compound & space group & case & theory & remark & specific surface energy [J/m^2] & expt. \\
\hline
AlBNSb & R3m & (11-20) surface, 10.2 Å film & PET-OMat-S (machine-learned potential) & - & 0.3 & - \\
Cd3ZnSe4 & P3m1, trigonal & (11-20) slab, 6.3 Å thick & LDA & doubtful: it includes the strain energy of another functional's geometry & 0.4 & - \\
CdHgTe2 & Pmn21, orthorhombic & (100) slab, 4.6 Å thick & GGA-PBEsol & - & 0.2 & - \\
Hf2TaC3 & C2/m, monoclinic & (100) slab, 6.8 Å thick & PET-OMAD-S (machine-learned potential) & - & 2.0 & - \\
AlN & Fm-3m, cubic & (001) slab, 14.2 Å thick & GGA-PBE & doubtful: it includes the strain energy of another functional's geometry & 1.2 & - \\
matlockite-type BaFCl & - & (100) slab, 4.4 Å thick & vdW-DF-cx & doubtful: it includes the strain energy of another functional's geometry & 0.5 & - \\
L10 NiPt & P4/mmm, tetragonal & (110) slab, 5.8 Å thick & PET-OMat-S (machine-learned potential) & - & 2.2 & - \\
karrooite (MgTi2O5) & Cmcm & (001) surface, 15.0 Å film & r²SCAN & - & 1.4 & - \\
WMoSi4 & C2/m & (100) surface, 7.8 Å film & GGA-PBEsol & - & 2.7 & - \\
Ca2CuO2Cl2 & I4/mmm, tetragonal & (100) slab, 9.6 Å thick & r²SCAN & doubtful: it includes the strain energy of another functional's geometry & 0.9 & - \\
CdZnSeTe & P3m1, trigonal & (11-20) slab, 6.5 Å thick & PBE+D3(BJ) & doubtful: it includes the strain energy of another functional's geometry & 0.4 & - \\
LiBeBO3 & P-1, triclinic & (010) slab, 11.9 Å thick & GGA-PBEsol & - & 1.3 & - \\
MgCd2SeTe2 & Cm & (010) surface, 4.5 Å film & PET-OMAD-S (machine-learned potential) & - & 0.3 & - \\
PdTe2 & Pa-3, cubic & (001) slab, 10.0 Å thick & LDA & doubtful: it includes the strain energy of another functional's geometry & 0.6 & - \\
GeSi3C3Sn & P3m1, trigonal & (11-20) slab, 5.0 Å thick & revPBE & doubtful: it includes the strain energy of another functional's geometry & 1.0 & - \\
Sr2ZrTiO6 & I4/m & (100) surface, 8.4 Å film & GGA-PBE & doubtful: it includes the strain energy of another functional's geometry & 1.0 & - \\
Ga2AsP & Cm, monoclinic & (010) slab, 11.7 Å thick & GGA-PBEsol & - & 0.7 & - \\
Fe2CoPt & Immm, orthorhombic & (010) slab, 4.3 Å thick & LDA & doubtful: it includes the strain energy of another functional's geometry & 2.4 & - \\
AlGaAs2 & Cm, monoclinic & (010) slab, 7.9 Å thick & LDA & - & 0.8 & - \\
ZrNbZn2 & Amm2, orthorhombic & (010) slab, 4.7 Å thick & MACE-MPA-0 (machine-learned potential) & - & 1.5 & - \\
BaHg & Pm-3m, cubic & (110) slab, 11.6 Å thick & MACE-MPA-0 (machine-learned potential) & - & 0.3 & - \\
TaNb2C3 & Immm, orthorhombic & (001) slab, 14.3 Å thick & PET-OMAD-S (machine-learned potential) & - & 3.1 & - \\
chalcopyrite AgInS2 & I-42d & (110) surface, 6.3 Å film & GGA-PBE & - & 0.3 & - \\
Sc2AlN3 & P-3m1 & (10-10) surface, 13.4 Å film & GGA-PBEsol & doubtful: it includes the strain energy of another functional's geometry & 3.1 & - \\
WMn2Sn & Fm-3m, cubic & (110) slab, 6.5 Å thick & GGA-PBE & doubtful & 2.0 & - \\
melilite-type La2Si3N4O3 & - & (100) slab, 7.8 Å thick & GGA-PBE & - & 2.1 & - \\
hcp Fe & P63/mmc, hexagonal & (0001) slab, 9.6 Å thick & GGA-PBEsol & doubtful & 3.4 & Fe (phase not stated): mean surface energy 1.95 J/m² (crystal-vapour) \\
Ni2PAs & P-6m2, hexagonal & (11-20) slab, 5.2 Å thick & r²SCAN & doubtful: it includes the strain energy of another functional's geometry & 1.2 & - \\
HfZrO4 & I41/a, tetragonal & (110) slab, 3.5 Å thick & LDA & - & 1.2 & - \\
double perovskite Cs2AgInF6 & Fm-3m, cubic & (110) slab, 9.6 Å thick & GGA-PBEsol & - & 0.3 & - \\
TaNbFe4Al2 & R-3m, rhombohedral & (11-20) slab, 10.4 Å thick & GGA-PBEsol & doubtful: it includes the strain energy of another functional's geometry & 3.0 & - \\
NiAs-type NiSb & - & (11-20) slab, 7.8 Å thick & r²SCAN+rVV10 & doubtful: it includes the strain energy of another functional's geometry & 1.3 & - \\